DFT results

When substitutional Os on the Hf site (Os(Hf)) in monoclinic hafnium dioxide [P21/c, no. 14] (spin state with total moment 1 μB for defect charge -1 and 0 μB for defect charge -2) is calculated with DD-r2SCAN (remark: the host also self-traps holes; such values missed their lab check), the PL band width W(0 K) for hole capture by the -2 state is 0.48 eV. When substitutional Ge on the N site (Ge(N)) in wurtzite gallium(III) nitride (spin state with total moment 1 μB for defect charge 0 and 0 μB for defect charge -1) is calculated with DD-r2SCAN (remark: such values missed their lab check), the emission FWHM at 0 K for electron capture in charge state 0 is 0.41 eV and the PL band width W(0 K) for hole capture by the -1 state is 0.38 eV. We ran HISS on substitutional Rh on the Si site (Rh(Si)) in 4H-carborundum [P63mc, no. 186] (at the h site of Si, total magnetic moment 1 μ_B for q = 0 and 2 μ_B for q = -1) (remark: such values missed their lab check) and found that its emission FWHM at 0 K for electron capture in charge state 0 is 0.39 eV and its PL band width W(0 K) for hole capture by the -1 state is 0.39 eV. When Sb on Si's site next to Se on Si's site in diamond cubic Si [Fd-3m] (net spin 0 μB at charge +1 and 1 μB at charge 0) is calculated with DD-r2SCAN (remark: it has rearranged away from the named sites; such values missed their lab check), the emission FWHM at 0 K for electron capture in charge state +1 is 0.07 eV and the PL band width W(0 K) for hole capture by the 0 state is 0.08 eV.